{"compound": "3R-silver indium oxide", "method": "HSE", "computed band gap [eV]": 1.62, "lab value": "band gap 2.0 eV"}
{"compound": "Ca2Pt3Sn", "space_group": "R-3m", "method": "HISS+SOC", "computed band gap [eV]": 0.00}
{"compound": "Ag₂K₃CsSb₂", "space_group": "Pm", "method": "PET-OMat-S+D3(BJ) (machine-learned potential)", "G_Hill [GPa]": 7.33, "Young's modulus E in the Hill approximation [GPa]": 19.35, "frequency of the highest optical mode at Γ in the computed cell [cm^-1]": 190.3, "ΔE_mix vs. Cmcm K₂AgSb and Cmcm Cs₂AgSb [meV/atom]": 14.66, "ν_H": 0.320, "v_L (polycrystal) [km s⁻¹]": 2.571}
{"compound": "GaHg₂Ca₃", "space_group": "P4/mmm", "method": "GGA-PBEsol", "remark": "without LO-TO splitting", "highest optical phonon frequency at Γ [cm^-1]": 177}
{"compound": "black P", "space_group": "Cmce", "system": "-0.75% uniaxial strain along [100]", "method": "r2SCAN+D3(BJ)", "density of electronic states g(E) within roughly 0.2 eV on either side of the Fermi level [states/eV per atom]": 0.016, "strain energy [meV/atom]": 0.637, "uniaxial normal stress (compression negative) [GPa]": -1.404}
{"compound": "Al₅InSb₆", "space_group": "P3m1", "method": "GGA-PBEsol", "lowest optical phonon frequency at Γ (imaginary shown as negative) [cm^-1]": 26.85}
{"compound": "Na3H2At", "space_group": "I4/mmm", "method": "GGA-PBEsol", "bulk modulus [GPa]": 19}
{"compound": "theta-dinickel silicide", "space_group": "P6₃/mmc", "method": "PET-OMat-S (machine-learned potential)", "formation energy per atom [eV/atom]": -0.50, "lab value": "Ni2Si (orthorhombic, Pnma): formation enthalpy -34.1 kcal/mol (298 K)"}
{"compound": "Zn₅Cd₂MgSe₈", "space_group": "P3m1", "method": "AK13", "hole conductivity effective mass (directional harmonic mean) [m_0]": 0.725}
{"compound": "Mg5Y", "space_group": "P4/mmm", "method": "r²SCAN", "average volume per atom [Å³ per atom]": 24.1}
{"compound": "AlZnTa₂", "space_group": "I4/mmm", "system": "on the lattice of Ta2AuAl", "method": "SCAN", "remark": "doubtful", "average v_F [10⁵ m/s]": 5.938}
{"compound": "Ni₂Ta", "space_group": "Immm", "method": "r²SCAN", "density ρ [g cm⁻³]": 12.77, "mean nearest-neighbour (NN) spacing [Å]": 2.579, "a [Å]": 3.147, "b lattice parameter [Å]": 3.148, "lattice parameter c [Å]": 7.829, "avg. NN distance at the Ta site (12 neighbors) [Å]": 2.679}